Calculated properties

1. low-density amorphous InGaZnO₄ (4.75 g/cm³), O atom (bonded to 1 In, 1 Ga and 2 Zn; 3.17 Å from the defect) at interstitial H (charge +1; as a hydroxyl; nearest metals Zn at 2.4 Å, Zn at 2.4 Å, Ga at 2.7 Å, In at 2.9 Å and Zn at 3.4 Å): HSE06 on r²SCAN geometries (remark: such values missed their lab check; a learned potential made the glass) ¹⁷O quadrupole coupling constant (C_Q) 2.53 MHz